First-principles data

1. InGaZnO₄ in the amorphous phase, 11 non-hydroxyl O atoms (those within 4 Å of the defect) at interstitial H (charge +1; as a hydroxyl; nearest metals Zn at 2.4 Å, Zn at 2.5 Å, Zn at 2.5 Å, In at 2.7 Å and Ga at 2.9 Å): r2SCAN (remark: not checked against measurements; a learned potential made the glass; without the cell's charged background, about 0.2 eV higher per unit of positive charge) mean O 1s ΔBE (initial state, same atoms, defective minus defect-free) 0.13 eV